Simulation summary

Within r2SCAN+SOC, a (001)-oriented HfTiGe surface in I4/mmm (d$_{slab}$ = 14.7 Å) is found to have a work function of 3.31 eV.

Within r2SCAN+rVV10, a (100)-oriented Ti$_6$CN$_3$ surface in P2$_1$/m (d$_{slab}$ = 8.0 Å) is found to have a work function of 3.37 eV.

Within DFT (r2SCAN), the (010) surface of Zr3Co2Ga4 in C2/m (8.1 Å film) is found to have a work function of 4.22 eV.

a (101)-oriented ScTiP surface in P4/nmm (d$_{slab}$ = 13.1 Å) was studied in DFT (PBEsol), where its work function equals 3.05 eV.

Within hybrid DFT (HSE06), a (10$\bar{1}$0)-oriented ZrCoC surface in P$\bar{6}$2m (d$_{slab}$ = 10.3 Å) (remark: doubtful: the cells may be in different spin or electronic states, so their differences needn't come from the stated change) is found to have a work function of 3.63 eV.

a (100)-oriented Ta$_3$Mo surface in Pmma (d$_{slab}$ = 9.2 Å) was studied in optPBE-vdW, where its work function equals 4.83 eV.

a (10$\bar{1}$1)-oriented Ag$_4$Sn$_2$Se$_5$ surface in R$\bar{3}$m (d$_{slab}$ = 7.2 Å) was studied in r2SCAN+D3(BJ)-ATM, where its work function equals 5.28 eV.

Within hybrid DFT (HSE06), a (10$\bar{1}$1)-oriented LaY$_4$Al$_2$ surface in R$\bar{3}$m (d$_{slab}$ = 13.5 Å) is found to have a work function of 3.05 eV.

a (110)-oriented VFeGa surface in I4mm (d$_{slab}$ = 18.1 Å) was studied in DFT (PBEsol), where its work function equals 4.75 eV.

Within DFT (PBEsol), a (001)-oriented CoPt$_2$ surface in Cmcm (d$_{slab}$ = 3.8 Å) is found to have a work function of 5.51 eV.

Within DFT (r2SCAN), a (11$\bar{2}$0)-oriented IrNi$_2$Sb$_6$ surface in P$\bar{3}$1m (d$_{slab}$ = 6.6 Å) is found to have a work function of 4.58 eV.

Within hybrid DFT (HSE06), the (001) surface of Y4CuIn in P21/m (8.4 Å film) is found to have a work function of 3.71 eV.

The (100) surface of DyIr2Si2 in I4/mmm (4.0 Å film) was studied in DFT (PBEsol), where its work function equals 4.45 eV.

The (10-10) surface of LaRuZn in P-62m (12.0 Å film) was studied in r2SCAN+rVV10+SOC, where its work function equals 2.89 eV.

Within hybrid DFT (HSE06), a (10$\bar{1}$1)-oriented Ru$_2$Pt$_3$ surface in R$\bar{3}$m (d$_{slab}$ = 9.4 Å) is found to have a work function of 5.09 eV.

The (001) surface of Ba4In2O in I41/amd (15.2 Å film) was studied in DFT (PBEsol), where its work function equals 2.58 eV.

Within WC, a (010)-oriented TiSiGe surface in Fdd2 (d$_{slab}$ = 10.8 Å) is found to have a work function of 3.82 eV.

Within DFT (PBEsol), a (100) film of Sr2Ni3 (about 8 Å thick, with Ca for the outermost Sr) is found to have a work function of 3.23 eV.

A (001)-oriented film of NiSi (thickness t ≈ 8 Å) was studied in MGGAC, where its work function equals 4.54 eV.

The (100) surface of ScZr2Ni2 in P4/mbm (7.3 Å film) was studied in DFT-LDA, where its work function equals 4.00 eV.

A (100)-oriented film of Pt$_2$AgZn$_2$ (about 7 Å thick, orientation given in the ordered crystal's axes, with palladium in place of the outermost platinum) was studied in DFT (PBEsol), where its work function equals 4.49 eV.

Within DFT (PBEsol), a (100)-oriented Ni$_2$AuZn surface in Pmmn (d$_{slab}$ = 6.4 Å) is found to have a work function of 5.07 eV.

Within DFT-LDA, the (100) surface of VNi2Ga in I4/mmm (5.9 Å film) is found to have a work function of 4.79 eV.

a (100)-oriented TiCo surface in Pnma (d$_{slab}$ = 7.8 Å) was studied in r2SCAN+rVV10, where its work function equals 3.45 eV.

a (110)-oriented Sc$_5$AuAl$_4$ surface in P4/mmm (d$_{slab}$ = 9.5 Å) was studied in DFT (r2SCAN), where its work function equals 3.60 eV.

Within hybrid DFT (HSE06), a (110)-oriented film of CuAl$_5$ (t$_{film}$ ≈ 9 Å, surface ∥ parent {111}_cubic, outermost Al → In) is found to have a work function of 4.06 eV.

a (001)-oriented LaPd$_4$Sn$_2$ surface in P4$_2$/mnm (d$_{slab}$ = 6.3 Å) was studied in DFT (r2SCAN), where its work function equals 3.82 eV.

The (010) surface of W2NiB2 in Immm (4.5 Å film) was studied in DFT (PBEsol) (remark: doubtful), where its work function equals 5.05 eV.

Within DFT (r2SCAN), a (10$\bar{1}$0)-oriented Hf$_2$As surface in P$\bar{6}$2m (d$_{slab}$ = 12.5 Å) is found to have a work function of 3.96 eV.

a (110)-oriented Hf$_5$RuRh$_4$ surface in P4/mmm (d$_{slab}$ = 9.3 Å) was studied in DFT (PBEsol), where its work function equals 4.16 eV.

Within DFT (PBEsol), the (001) surface of CaNi4Sn6 in I-42m (9.4 Å film) is found to have a work function of 4.50 eV.

Within rev-vdW-DF2, a (10$\bar{1}$0)-oriented NbTi$_2$C$_3$ surface in P$\bar{3}$m1 (d$_{slab}$ = 10.7 Å) is found to have a work function of 4.23 eV.